Calculated properties

Crystal, Space group, System, Functional, Remark, Formation energy E_f [eV]
CsO4Br, I41/amd, "neutral O vacancy, 24-atom cell, from the pure elements", DFT-r2SCAN, -, -0.52
Lu2Te3, R-3, "neutral Cu interstitial, 30-atom cell, Te-rich", DFT-PBEsol, -, 0.88
InGa2Al2P5, Cm, "neutral Ga vacancy (site 1 of 2), 30-atom cell, from the pure elements", DFT-PBEsol, -, 4.62
hexagonal Co₇Ge₂Si₂, No. 187, "neutral interstitial germanium, 33-atom simulation cell, with respect to the elemental phases", DFT-PBEsol, -, -0.88
Mg3In2SnO8, Cm, "neutral Mg-on-In antisite (site 1 of 2), 28-atom cell, from the pure elements", SevenNet-l3i5 (machine-learned potential), -, -0.81
Ti2Pd2InGa, P-6m2, "neutral In vacancy, 36-atom cell, from the pure elements", optB86b-vdW, doubtful: it includes the strain energy of another functional's geometry, 1.19
trigonal ZrTaSeTe₃, No. 156, "neutral missing tellurium atom (site 1 of 3), 24-atom simulation cell, with respect to the elemental phases", TM, doubtful: it includes the strain energy of another functional's geometry, 2.00
In3GaS4Te2, Cm, "neutral In vacancy (site 3 of 3), 30-atom cell, from the pure elements", AM05, doubtful: it includes the strain energy of another functional's geometry, 1.77
orthorhombic Ag₁₄SnGe, No. 38, "neutral missing silver atom (site 5 of 7), 32-atom simulation cell, with respect to the elemental phases", DFT-HSE06, doubtful: it includes the strain energy of another functional's geometry, 0.90
orthorhombic V₃GaN, No. 63, "neutral antisite gallium on the vanadium sublattice (site 2 of 2), 30-atom simulation cell, with respect to the elemental phases", rev-vdW-DF2, doubtful: it includes the strain energy of another functional's geometry, 2.19
Cs2AuSb, Cmcm, "neutral Sb-on-Au antisite, 32-atom cell, from the pure elements", DFT-PBEsol, -, 0.66
triclinic Pt₄Pd₅Ge₄, No. 2, "neutral missing platinum atom, 26-atom simulation cell, with respect to the elemental phases", PET-OMat-S (machine-learned potential), -, 0.67
monoclinic Ga₃B₅N₄As₄, No. 8, "neutral antisite gallium on the arsenic sublattice (site 4 of 4), 32-atom simulation cell, with respect to the elemental phases", PET-MAD-S 1.6 (machine-learned potential), -, -0.13
tetragonal BaPtN, No. 131, "neutral oxygen interstitial, 24-atom simulation cell, with respect to the elemental phases", DFT-HSE06, doubtful: it includes the strain energy of another functional's geometry, -0.99
tetragonal IrIn₈O₈, No. 139, "neutral carbon interstitial, 34-atom simulation cell, with respect to the elemental phases", SevenNet-0 (machine-learned potential), -, 2.97
Pd2CuSn, P4/mmm, "neutral Pd vacancy (next to 4 Cu, 4 Pd and 4 Sn), 32-atom cell, from the pure elements", DFT-r2SCAN, -, 1.32
cubic BaCaMgZn, No. 216, "neutral antisite calcium on the magnesium sublattice, 32-atom simulation cell, with respect to the elemental phases", DFT-PBEsol, -, 0.57
Mg2AgF5, Cmcm, "neutral F vacancy (site 1 of 3), 48-atom cell, from the pure elements", SevenNet-l3i5 (machine-learned potential), -, 4.53
LiNbIrAl, F-43m, "neutral Li-on-Ir antisite, 32-atom cell, from the pure elements", BEEF-vdW, -, 4.63
Ta2Zn3Al3, Pmmm, "neutral Zn vacancy (next to 4 Al, 4 Ta and 4 Zn), 32-atom cell, from the pure elements", r2SCAN+rVV10, doubtful: it includes the strain energy of another functional's geometry, 1.43
K2CuP, Cmcm, "neutral K vacancy, 32-atom cell, from the pure elements", DFT (LDA), doubtful: it includes the strain energy of another functional's geometry, 1.52
rhombohedral Sc₆AlN₇, No. 148, "neutral missing nitrogen atom (next to 1 Al and 5 Sc), 28-atom simulation cell, with respect to the elemental phases", DFT-HSE06, doubtful: it includes the strain energy of another functional's geometry, 3.72
monoclinic In₇AlP₇As, No. 6, "neutral missing phosphorus atom (site 3 of 7), 32-atom simulation cell, with respect to the elemental phases", DFT-PBEsol, -, 2.47
tetragonal BaMgCuAs₂, No. 119, "neutral missing copper atom, 25-atom simulation cell, with respect to the elemental phases", DFT-PBEsol, -, 0.99